DFT results

Sn_3 cluster on the clean GaAs(110) surface, unreacted with the surface; GGA-PBEsol (remark: the same calculation in r2SCAN+rVV10 missed its lab check; the flat form isn't level); energy of the heaped or upright form less the flat-lying form 0.85 eV
Sn_5 cluster on the clean TiC(100) surface, unreacted with the surface; GGA-PBEsol (remark: the same calculation in r2SCAN+rVV10 missed its lab check; a larger cell may hold a lower, longer shape); energy of the heaped or upright form less the flat-lying form 1.19 eV
adsorbed nickel cluster of 4 atoms on single-layer MoTe₂, unreacted with the surface; HSE06+D3(BJ)//r2SCAN+rVV10 (remark: the same calculation in r2SCAN+rVV10 missed its lab check; an atom lies within the surface; rests on an intact structure that is metastable against reacting with the surface; the flat form isn't level); energy of the heaped or upright form less the flat-lying form 1.18 eV
Pt_3 cluster on the clean RuAl(110) surface, unreacted with the surface; GGA-PBEsol (remark: the same calculation in r2SCAN+rVV10 missed its lab check); energy of the heaped or upright form less the flat-lying form 1.89 eV
3-atom Ti cluster on the β-Si₃N₄(101̄0) surface terminated by 4.5 NH₂ and 4.5 NH per nm², unreacted with the surface; rev-vdW-DF2 (remark: the same calculation in r2SCAN+rVV10 missed its lab check; may include a change of the surface itself; rests on an intact structure that is metastable against reacting with the surface; the flat form isn't level); energy of the heaped or upright form less the flat-lying form 0.89 eV
5-atom Mg nanocluster on the CH₃-capped Si(111) surface, one CH₃ per top Si atom, unreacted with the surface; GGA-PBEsol (remark: the same calculation in r2SCAN+rVV10 missed its lab check; a larger cell may hold a lower, longer shape; the flat form may be barely stable, or a saddle); energy of the heaped or upright form less the flat-lying form -0.65 eV
cluster of 2 Co atoms on α-cristobalite SiO₂(101) terminated by 2.4 OSi(CH3)3 and 2.4 OH groups per square nanometer, unreacted with the surface; GGA-PBEsol (remark: the same calculation in r2SCAN+rVV10 missed its lab check; an atom lies within the surface; may include a change of the surface itself; rests on an intact structure that is metastable against reacting with the surface); energy of the heaped or upright form less the flat-lying form 0.02 eV
Mn_4 on hydroxylated m-HfO₂(1̄11) (2.3 terminal and 2.3 bridging OH groups per nm²), unreacted with the surface; r2SCAN+rVV10 (remark: this method missed its lab check; rests on an intact structure that is metastable against reacting with the surface); energy of the heaped or upright form less the flat-lying form 0.09 eV
Au_6 on ML 1T-SnS₂, unreacted with the surface; HSE06+D3(BJ)//r2SCAN+rVV10 (remark: the same calculation in r2SCAN+rVV10 missed its lab check); energy of the heaped or upright form less the flat-lying form 0.12 eV
indium cluster containing 5 atoms, supported on silver(111), unreacted with the surface; RPBE (remark: the same calculation in r2SCAN+rVV10 missed its lab check; a larger cell may hold a lower, longer shape); energy of the heaped or upright form less the flat-lying form 0.32 eV
Zn_4 on a bare (110)-oriented rutile TiO₂ substrate, unreacted with the surface; GGA-PBEsol (remark: the same calculation in r2SCAN+rVV10 missed its lab check; depends on the slab's thickness; the flat form isn't level); energy of the heaped or upright form less the flat-lying form 0.47 eV
a 4-atom Nb cluster on bare ZrN(100), unreacted with the surface; RPBE (remark: the same calculation in r2SCAN+rVV10 missed its lab check; the program warned about an electronic state); energy of the heaped or upright form less the flat-lying form 2.49 eV